Simulation summary

* Ge–N bond breaking by HF(aq) aided by H3O⁺(aq) at an oxidized germanium nitride surface (cluster model: GeF3-NHGe(OH)3), explicit solvation by 3 extra waters, 1 molar etchant in preassociated form, associative channel: r2SCAN-D4/SMD//B3LYP-D4 (remark: this method missed its lab check) complexation free energy at 25 °C (reactant complex minus separated reactants) 29.7 kJ/mol, ΔG of the first intermediate (adduct) vs. separated reactants at 25 °C -4.3 kJ/mol, G(TS2, 3 H transfers) − G(separated reactants) at 25 °C -0.2 kJ/mol, Gibbs free energy of the second intermediate (adduct) relative to the separated reactants at 25 °C -27.4 kJ/mol, G_rel of TS3 (forming Ge···F bond, 2 H transfers, zero at separated reactants, 25 °C) -15.5 kJ/mol, G(INT3, adduct) − G(separated reactants) at 25 °C -69.8 kJ/mol
* Cu in Fm-3m, Mn-O pair (Mn on Cu's site and interstitial O), 108-site supercell: r²SCAN Mn–O interatomic distance (most energetically favourable geometry identified) 1.90 Å
* C-type yttria, Hf on the Y site adjacent to Hf on the Y site, charge -1, spin 1/2, on the Y site with 6 O at a mean 2.28 Å and the Y site with 6 O at a mean 2.28 Å, about C1 symmetry, nucleus: Y with 6 O at 2.22 to 2.40 Å, 3.8 Å from the atom with the most spin: DD-PBE0 on HSE06 geometries (remark: hardly checked against measurements for such a metal; the orbital term is left out, and may be large; the isotropic part lacks core polarization) ⁸⁹Y Fermi contact coupling a_iso -27.1 MHz, A_dip(⁸⁹Y) (A∥ = A_iso + 2A_dip) -3.10 MHz
* AbC–BccB-stacked parallel van der Waals heterobilayer of GaSe-type AlS on PtS2, atomic planes listed from the bottom, A/B/C for anions, layers strained to share one in-plane unit cell: rev-vdW-DF2 (remark: not checked against measurements) energy relative to AbC AbbA stacking 5.96 meV per unit cell, perpendicular distance between facing atomic planes of neighbouring layers 3.091 Å, electrostatic potential step Δφ across the slab (vacuum above minus below) 140.4 mV, rigid-layer shear (C) mode frequency 17.9 cm⁻¹, rigid-layer compressional mode frequency 36.4 cm⁻¹
* monoclinic hafnia, Nb on the Hf site adjacent to Si on the Hf site, net spin moment: 2 μB for charge -1, 1 μB for charge -2, metastable defect configuration for charge -2: r²SCAN (remark: the host also self-traps holes; such values missed their lab check) spectral width of the emission at T = 0 K (h⁺ capture, initial q = -2) 0.47 eV
* unsaturated Ga bond with As_2O back-bonds near the interface of Al2O3 on cation-terminated In0.5Ga0.5As(001), 0.5 Å into the In0.5Ga0.5As from interface 2, the lower cation-terminated (001) face of In0.5Ga0.5As against Al2O3, total charge 0, reaction: among the atoms of Ga-H + HCl, a step that breaks Ga-H, Al-O, Al-O and O-H and forms Ga-Cl, In-Cl and H-H: RPBE (remark: one path at one site in one model; the start was held apart, and is no minimum; the path dips below its start; the start differs between HSE06 and r2SCAN; not checked against measurements) reaction energy (negative = exothermic) -1.86 eV
* a-In–Ga–Zn–O with cation ratio In:Ga:Zn = 10:1:1, O atom (bonded to 4 In; 2.63 Å from the defect) at interstitial H (charge -1; as a hydroxyl; nearest metals Zn at 2.5 Å, In at 2.6 Å, In at 2.8 Å, In at 2.9 Å and In at 3.3 Å): r²SCAN (remark: not checked against measurements; a learned potential made the glass; it may ionize in a larger cell; metals trap two of the electrons, and in HSE06 such forms are almost never as stable as charge +1; without the cell's charged background, about 0.2 eV higher per unit of positive charge; with the core hole its sign may differ) initial-state contribution to the O 1s binding energy shift from the average over O atoms in the defect-free film 0.22 eV, initial-state oxygen 1s core-electron binding energy minus that of the same atom without the defect 0.14 eV
* α-quartz silica in P3_221, Al on the Si site adjacent to Sn on the Si site, charge 0, spin 1/2, about C1 symmetry, nucleus: Si with 4 O at 1.59 to 1.62 Å, 3.34 Å from the atom with the most spin: PBEsol on HSE06 geometries (remark: HSE06, which gave the structure, may spread the hole too far; the isotropic part lacks core polarization) isotropic ²⁹Si hyperfine parameter A_iso 2.83 MHz, ²⁹Si dipolar hyperfine coupling T (A∥ = a_iso + 2T) -0.33 MHz
* p(2×1)-O/Mo(110) (0.5 ML, threefold hollow), O atom (in C4H9O; bonded to C, and to 2 Mo of the surface) of reacted Hf(OtBu)4 (split into C12H27HfO3 (on O) and C4H9O (on Mo)), θ = 0.55 nm⁻²: PBEsol ΔSCF on r2SCAN+rVV10 geometries (remark: its lab check passed, but had no case like this; other products may be lower) O 1s binding energy (referenced to the Fermi level, calibrated to one measured line) 530.99 eV
* gas-phase protolysis WH(NH2)Cp2 + NH3 → W(NH2)2Cp2 + H2: PW6B95-D3(BJ)//ωB97X-D3(BJ) (remark: the same calculation in ωB97M-V missed its lab check on transition metals' reaction enthalpies) reaction enthalpy ΔH_r (298 K) 42.7 kJ/mol
* amorphous SiOₓ with x = 1.75 (modelled as Si40O70), one NH3 molecule, at one cell's lowest site, centred 2.4 Å from the nearest atom of the undisturbed glass, closest contact N to Si 2.04 Å, at rest: r2SCAN+rVV10 (remark: the glass is a bond-switching model) total Bader charge of the molecule 0.07 e, length of the molecule's longest bond 1.022 Å, largest shift in position of a host atom 0.34 Å, energy cost of deforming the glass 1.07 eV
* a-In–Ga–Zn–O with cation ratio In:Ga:Zn = 4:1:1, O atom (bonded to 3 In and 1 Ga; 3.60 Å from the defect) at interstitial H (charge -1; as a hydroxyl; nearest metals Zn at 2.4 Å, In at 2.7 Å, In at 3.1 Å, Ga at 3.1 Å and Ga at 3.2 Å): HSE06 on r2SCAN geometries (remark: such values missed their lab check; a learned potential made the glass; it may ionize in a larger cell; metals trap two of the electrons, and in HSE06 such forms are almost never as stable as charge +1; includes a lasting rearrangement of the glass) ¹⁷O NMR quadrupolar coupling parameter C_Q -2.75 MHz
* the gas-phase protolysis ZrCl4 + (CH3)3CNH2 → Zr((CH3)3CNH)Cl3 + HCl: PBE0-D3(BJ)//ωB97X-D3(BJ) (remark: the same calculation in ωB97M-V missed its lab check on activation energies; the saddle lies below the separated products) singlet TS enthalpy relative to isolated reactants (T = 298 K) 52.2 kJ/mol
* the second transition state in the aqueous oxidation of the Ge-Ge bond of Ge(OH)2F-GeH3 (a cluster model of germanium) by H2O2, 3 further explicit waters, etchant at 1 mol/L, multistep oxidation; at this point: Ge-O forms, Ge-Ge breaks, O-O breaks and H transfer: B3LYP-D4/C-PCM Ge–Ge(leaving group) distance 2.558 Å, imaginary frequency magnitude 498 cm⁻¹
* tetragonal zirconium dioxide, Fe interstitial defect: r²SCAN (remark: a lower state may be missing) local magnetic moment on the Fe atom in charge state -1, within its PAW sphere 1.87 μ_B
* near-interface V_O for SiO2 on the polar c-plane faces of 4H-SiC, interface 2 of a-SiO2 with the carbon face, (000-1), of 4H-SiC, depth 1.7 Å in the SiO2, site bonded to 2 Si, E_F at VBM(4H-SiC), chemical potential from isolated O2: r²SCAN (remark: one site in one model; involves a charge that breaks a bond of the interface's own; not checked against measurements) formation energy (q = -1) 7.97 eV, formation energy (q = -2) 10.99 eV
* 5-cation-layer CeO2(111) slab (fluorite, Fm-3m) in vacuum, surface loading of 3 NH3 for every 51 Å² of each face: r2SCAN+rVV10 (remark: not checked against measurements) average net Bader charge of surface NH3 not coordinated to any cation -0.01 e, mean surface M–(μ_1-NH3) distance 2.70 Å, avg. NH3 Bader charge (at the surface, bound to 1 cation) 0.04 e, mean surface M–(μ_3-O) bond distance 2.35 Å, mean Bader charge of 3-coordinate oxygen at the surface -1.20 e, mean surface M–(μ_4-O) bond distance 2.35 Å
* an N vacancy near the interface of Si3N4 on the polar faces of GaN, 2.2 Å into the amorphous Si3N4 from interface 2, the N face, (000-1), of GaN against Si3N4, at a site bonded to 3 Si: TASK (remark: one site in one model; a nearby site is lower; a lower state of another sort isn't counted; its rebonding leaves an atom further out short of a bond; not converged with the cell's size; the same calculation in HSE06 missed its lab check) Hubbard U of the defect level, U_eff, with q = +2 as the middle charge state -0.66 eV
* clean MgO(100) surface, one impact of a neutral 50 eV Ar atom, incident along the normal, aimed at a point 0.1 Å from the middle of the widest gap between the top atoms, on a line that passes 1.40 Å from O at the top and 1.45 Å from Mg at the top, slab at 0 K, at the moment of the greatest force on the projectile: r2SCAN molecular dynamics (remark: one trajectory, not a mean) net force on the projectile 30.3 eV/Å, distance between the projectile and the nearest Mg atom 1.69 Å, signed depth of the projectile from the uppermost host atom (positive downward) -0.67 Å
* ferroelectric lithium tantalate, Er on the Ta site: HSE06 q_min (lowest stable charge state) -2 e
* 2H-aluminum nitride, Ca on the Al site adjacent to Ga on the Al site, charge +1, spin 1, about C1 symmetry, nucleus: Ca with 5 N at 2.16 to 2.86 Å, part of the defect, 2.22 Å from the atom with the most spin: DD-PBE0 on HSE06 geometries (remark: the isotropic part lacks core polarization) isotropic ⁴³Ca hyperfine coupling a -21.7 MHz, anisotropic ⁴³Ca hyperfine constant b (A∥ = a + 2b) 3.45 MHz
* a-In–Ga–Zn–O with cation ratio In:Ga:Zn = 2:1:3, O atom (bonded to 3 In and 1 Ga; 2.83 Å from the defect) at an O vacancy holding one H (charge -1; as H on metal; the missing O was bonded to 2 In, 1 Ga and 1 Zn; nearest metals In at 2.0 Å, In at 2.2 Å, Zn at 2.5 Å, Ga at 3.0 Å and Zn at 3.1 Å): r²SCAN (remark: not checked against measurements; a learned potential made the glass; metals trap two of the electrons, and in HSE06 such forms are almost never as stable as charge +1; without the cell's charged background, about 0.2 eV higher per unit of positive charge; with the core hole its sign may differ) initial-state contribution to the O 1s binding energy shift from the average over O atoms in the defect-free film -0.13 eV, initial-state oxygen 1s core-electron binding energy minus that of the same atom without the defect -0.07 eV
* amorphous In-Zn oxide (In:Zn = 1:1), O atom (bonded to 1 In and 2 Zn; to 2 In and 2 Zn without the defect; 3.62 Å from the defect) at interstitial H (charge -1; as H on metal; nearest metals In at 1.9 Å, Zn at 2.0 Å, In at 2.2 Å, In at 3.0 Å and In at 3.4 Å): LAK on r2SCAN geometries (remark: such values missed their lab check; a learned potential made the glass; usually not the lowest form at this charge; includes a lasting rearrangement of the glass) ¹⁷O NMR quadrupolar coupling parameter C_Q -2.03 MHz
* adsorbate-free Pt(111), Ge atom (in GeH3; bonded to 3 H, and to Pt of the surface) of the adsorbed product of the step GeH4 → GeH3* + H*, θ = 0.94 nm⁻²: RPBE ΔSCF on r2SCAN+rVV10 geometries (remark: not checked against measurements; the program warned about the relaxation's electronic state; a 3p hole stands in for the 3d one; the product may have lower forms) XPS chemical shift of Ge 3d5/2 vs. Ge bonded to 4 H in GeH4(g) (adsorbate-free surface work function added) -2.38 eV
* hydroxylated anatase TiO2(001) surface (4.7 terminal OH/nm²), C atom (bonded to 2 H, C and Si) of intact adsorbed Si(nPr)(OMe)3, θ = 0.78 nm⁻²: PBEsol ΔSCF on r2SCAN+rVV10 geometries (remark: its lab check passed, but had no case like this; the real surface's full reconstruction is left out) BE(C 1s) relative to E_vac of the surface prior to adsorption (single-line experimental calibration) 289.53 eV
* Nb_i in amorphous W50Si20N30, initially placed in the largest voids and relaxed, averaged over sites: PBEsol on r2SCAN geometries (remark: not checked against measurements; a learned potential made the glass; an estimate, as the glass settled further at some sites) solution energy with bulk niobium as the reference state -0.68 eV
* amorphous Ga-Zn oxide (Ga:Zn = 5:1), O atom (bonded to 2 Ga and 1 Zn; 2.48 Å from the defect) at interstitial H (charge -1; as H on metal; nearest metals Ga at 1.6 Å, Ga at 2.1 Å, Ga at 2.5 Å, Ga at 3.0 Å and Ga at 3.7 Å): r²SCAN (remark: not checked against measurements; a learned potential made the glass; usually not the lowest form at this charge; includes a lasting rearrangement of the glass; without the cell's charged background, about 0.2 eV higher per unit of positive charge; with the core hole its sign may differ) initial-state contribution to the O 1s binding energy shift from the average over O atoms in the defect-free film -0.50 eV, initial-state oxygen 1s core-electron binding energy minus that of the same atom without the defect 0.18 eV
* adsorbate-free Ir(111), band of the Mo-Cl stretch of Cl bonded to Mo (one mode per cell) at the reacting site before the step MoO2Cl* → MoO2* + Cl* (earlier: MoO2Cl2 dissociates at its bond to Cl), supercell cross-section 1.0 nm²: PBEsol average length of the bonds undergoing the stretching vibration 2.246 Å
* an Al dangling bond (backed by three N) with added Cl near the interface of Si3N4 on the polar faces of Al0.25Ga0.75N, 0.7 Å into the Al0.25Ga0.75N from interface 1, the metal face, (0001), of Al0.25Ga0.75N against Si3N4: HSE06 (remark: one site in one model) net spin moment of the cell at charge 0 0.00 μ_B, minimum bond length at the Cl atom (Cl–Al bond), charge state 0 2.128 Å, IAO charge of the Cl atom, charge state 0 -0.25 e
* SnF4(001) facet, reaction Sn* + en(g) → Sn(en)* (en = ethylenediamine) at a top Sn atom (originally bonded to 6 F), 1.65 nm^2 surface supercell: HSE06-D3(BJ)//r2SCAN+rVV10 (remark: not checked against measurements) energy of reaction for ligand uptake -2.37 eV
* gaseous La(SiMe3)Cl2, name: dichloro(trimethylsilyl)lanthanum: binary-encounter-Bethe (BEB) theory on Hartree-Fock orbitals with an ωB97M-V threshold (remark: not checked against measurements) electron-impact total ionization cross section (TICS) at 50 eV 22.6 Å², electron-impact total ionization cross section (TICS) at 70 eV 23.5 Å², electron-impact total ionization cross section (TICS) at 100 eV 22.4 Å², electron-impact total ionization cross section (TICS) at 200 eV 17.2 Å², electron-impact total ionization cross section (TICS) at 500 eV 9.82 Å², electron-impact total ionization cross section (TICS) at 1000 eV 5.88 Å²
* amorphous In-Ga-Zn oxide (In:Ga:Zn = 5:1:3), O atom (neighbours Ga at 1.87 Å (which has 4 O), Zn at 1.96 Å (4 O), Zn at 2.04 Å (5 O), Zn at 2.08 Å (4 O)), defect-free, quenched sample 5, 1 eV broadening, energy scale calibrated to ZnO's measured peak: r2SCAN with a full core hole (remark: such values missed their lab check; a learned potential made the glass) O K-edge absorption onset at a cross section of 0.25 Mb 532.70 eV, O K-edge XAS intensity-weighted average energy (IWAE, 528–548 eV) 538.67 eV, E_peak (O K-edge XAS, peak 1 of 2) 535.1 eV, O K-edge absorption peak energy (2nd of 2 peaks) 545.2 eV